Computed values

Within r2SCAN+rVV10, ethyl thiol on an unpassivated rhodium (111) surface (coverage 1.01 per nm², intact) (remark: at best metastable, as a reacted form is lower in r2SCAN+rVV10) is found to have an adsorption-induced deformation energy of the surface of 0.16 eV, an adsorbate deformation energy of 0.03 eV, an interaction energy of the deformed adsorbate and surface of -2.00 eV and a nonlocal dispersion contribution to the adsorption energy of -0.42 eV.
Within r2SCAN-D4//ωB97X-D3(BJ), the dissociative attachment process e + SnHCl → Cl + SnH⁻ in the gas phase (remark: not checked against measurements) is found to have a thermochemical onset at 0 K of 2.56 eV.